Simulation summary

W₂GeSi₃ (No. 38) | DFT (PBE) | formation energy -0.21 eV/atom
copper diphosphide (CuP₂) (No. 14) | DFT (PBE) (remark: doubtful: it includes the strain energy of another functional's geometry) | formation energy -0.14 eV/atom [observed: formation enthalpy = -121 kJ/mol (298 K)]
AlGa₄P₄Sb (No. 8) | PET-MAD-S 1.6 (machine-learned potential) | formation energy -0.47 eV/atom
sillimanite (Al₂SiO₅) | DFT (PBEsol) | formation energy -3.04 eV/atom [observed: formation enthalpy = -2587.8 kJ/mol (sillimanite, 298 K)]
BiSbSTe2 (R3m), sheet, 1 layer | DFT (LDA) (remark: doubtful: it includes the strain energy of another functional's geometry) | formation energy -0.15 eV/atom
Ba₅CaN₂Sb₂ (No. 139) | MACE-MPA-0+D3(BJ) (machine-learned potential) | formation energy -0.88 eV/atom
InGaNAs (No. 26) | PET-OMat-S (machine-learned potential) | formation energy -0.03 eV/atom
K₈SeS₃ (No. 221) | PET-OMat-S+D3(BJ) (machine-learned potential) | formation energy -1.17 eV/atom
K₂TaNbO₆ (No. 107) | DFT (PBEsol) | formation energy -2.70 eV/atom
CoAu3 (Pm-3m) | DFT (PBEsol) (remark: not the ground state) | formation energy 0.25 eV/atom
MgSb2 (P21/m) | DFT (PBEsol) | formation energy -0.10 eV/atom
In₂AlAs₃ (No. 119) | DFT (PBEsol) (remark: doubtful: it includes the strain energy of another functional's geometry) | formation energy -0.25 eV/atom
NiTi₂ (No. 225) | PET-OMat-S (machine-learned potential) | formation energy 0.05 eV/atom [observed: NiTi2 (cubic, Fd-3m): formation enthalpy = -80.8 kJ/mol (298 K)]
CoNiCu (No. 44) | DFT (r2SCAN) (remark: doubtful: it includes the strain energy of another functional's geometry) | formation energy 0.09 eV/atom
Al₃PN₂ (No. 36) | PBE+D3(BJ) (remark: doubtful: it includes the strain energy of another functional's geometry) | formation energy -1.08 eV/atom
BeZn₃S₃Se (No. 160) | DFT (LDA) (remark: doubtful: it includes the strain energy of another functional's geometry) | formation energy -0.81 eV/atom
NiPtO₄ (No. 10), sheet, thickness 1 layer | rev-vdW-DF2 | formation energy -0.66 eV/atom
CdCl2-type cadmium dibromide | PBE+D3 | formation energy -1.05 eV/atom [observed: formation enthalpy = -316 kJ/mol (298 K)]
TiZrC₂ (No. 123) | DFT (PBE) | formation energy -0.82 eV/atom
ZnGeCl6 (C2) | r²SCAN+rVV10 (remark: doubtful: it includes the strain energy of another functional's geometry) | formation energy -1.14 eV/atom
TiAl₂ (No. 65) | r²SCAN+D3(BJ)-ATM | formation energy -0.48 eV/atom
MnFeNi (P3m1) | DFT (PBEsol) | formation energy 0.02 eV/atom
ZrTiSi₄ (No. 38) | DFT (PBEsol) | formation energy -0.71 eV/atom
Te₅Se (No. 3) | DFT (PBE) | formation energy 0.00 eV/atom
Ta₂Nb₄AsP₅ (No. 44) | DFT (LDA) (remark: doubtful: it includes the strain energy of another functional's geometry) | formation energy -1.01 eV/atom
Y₄C₄IBr₃, sheet | PET-OMAD-S (machine-learned potential) | formation energy -1.15 eV/atom
CsSc₃Au₂Te₆ (No. 12) | PET-OMat-S (machine-learned potential) | formation energy -0.96 eV/atom
Sc₃Ta₃Al₂N₂ (No. 38) | PET-OMAD-S (machine-learned potential) | formation energy -0.89 eV/atom
TaNb₅S₄O₄ (No. 6) | SevenNet-l3i5 (machine-learned potential) | formation energy -1.44 eV/atom
Ca2PbO4 (Pbam) | PBE+D3 | formation energy -2.18 eV/atom
rhombohedral ZnIn2S4 (R3m) | MACE-MPA-0+D3(BJ) (machine-learned potential) | formation energy -0.67 eV/atom
Pt₂S₂SeTe (No. 6) | PBE+rVV10L (remark: doubtful: it includes the strain energy of another functional's geometry) | formation energy -0.36 eV/atom